Computed values

Task: estimate the HSE06 on r2SCAN geometries result for an O atom (bonded to 2 In and 1 Ga; to 3 In and 1 Ga without the defect; 1.53 Å from the defect) at interstitial H (charge +1; as a hydroxyl; nearest metals Ga at 2.3 Å, In at 2.4 Å, In at 2.6 Å, Ga at 2.7 Å and In at 2.9 Å) in amorphous indium gallium oxide with an atomic In:Ga ratio of 1:2 (remark: such values missed their lab check; a learned potential made the glass).
Answer: C_Q(¹⁷O) 3.91 MHz